DFT results

Pt3 W1 Zn2 (P4/mmm, no. 123) was studied in HSE06 hybrid DFT, where its E_f equals -0.55 eV atom⁻¹. Be1 Mg3 S1 Se1 Te2 (Cm, no. 8) was studied in DFT-LDA (remark: doubtful: it includes the strain energy of another functional's geometry), where its E_f equals -0.85 eV atom⁻¹. Within vdW-DF-cx, Cu3 Ga1 La2 O6 (C2/m, no. 12) is found to have an E_f of -1.96 eV atom⁻¹. Cl6 Li1 Ru1 (R-3, no. 148) was studied in HSE06 hybrid DFT (remark: not the ground state), where its E_f equals -0.82 eV atom⁻¹. Ca1 Cu1 La1 Rh1 (Amm2, no. 38) was studied in DFT (PBEsol), where its E_f equals -0.37 eV atom⁻¹. In3 S1 Se1 (P2/m, no. 10) was studied in vdW-DF-cx (remark: doubtful: it includes the strain energy of another functional's geometry), where its E_f equals -0.41 eV atom⁻¹. Rb2H2S (I4/mmm) was studied in PET-OMAD-S (machine-learned potential), where its E_f equals -0.62 eV atom⁻¹. Within HSE06 hybrid DFT, O4 Si1 Sn1 (P2221, no. 17) is found to have an E_f of -2.14 eV atom⁻¹. Within DFT (PBEsol), Ga2 Ge3 La4 Sn3 (C2, no. 5) is found to have an E_f of -0.67 eV atom⁻¹. Within DFT-LDA, As1 Os1 Sb1 (Pmn21, no. 31) (remark: doubtful: it includes the strain energy of another functional's geometry) is found to have an E_f of -0.10 eV atom⁻¹. Within vdW-DF-cx, Al1 Y1 Zr2 (P4/mmm, no. 123) (remark: doubtful: it includes the strain energy of another functional's geometry) is found to have an E_f of -0.21 eV atom⁻¹. Ag1 As1 Sr4 (P2/m, no. 10) was studied in r²SCAN+D3(BJ), where its E_f equals -0.54 eV atom⁻¹.